Hf6GeAs2 [P-62m, hexagonal], (10-10)-oriented surface, 12.4 Å thick layer by HSE12s -> work function 3.84 eV
hafnium tantalum tin sulfide HfTaSnS6 [P3m1, trigonal], point defect F_S (site 3 of 6), substitution level 1/24 by r2SCAN meta-GGA (remark: doubtful: it includes the strain energy of another functional's geometry) -> substitution energy -1.81 eV
Sb2OSSe [C2/m, monoclinic] by SevenNet-0+D3(BJ) (machine-learned potential) -> shear modulus (Hill average) 14.23 GPa, Young's modulus (Hill average) 37.17 GPa, Poisson's ratio (Hill average) 0.306
Ti-Nb-Pd compound Ti2NbPd [P4/mmm, tetragonal], (110)-oriented surface, 11.2 Å thick layer by optB86b-vdW -> work function 4.34 eV
Ga4AlP3Sb2 [Cm, monoclinic], (010)-oriented surface, 6.1 Å thick layer by optPBE-vdW -> ionization energy 5.26 eV
Pt-Au-Cu-In compound PtAuCuIn [I-4m2, tetragonal], point defect Fe_Pt, substitution level 1/8 by SevenNet-l3i5 (machine-learned potential) -> substitution energy 1.35 eV
CuGe2P3 [Imm2], (010) surface, 11.3 Å film by DFT (PBEsol) -> work function 4.92 eV
CaAl2Si2-type BaMg2As2, (11-20)-oriented surface, 8.9 Å thick layer by DFT (PBEsol) -> surface energy 0.74 J/m2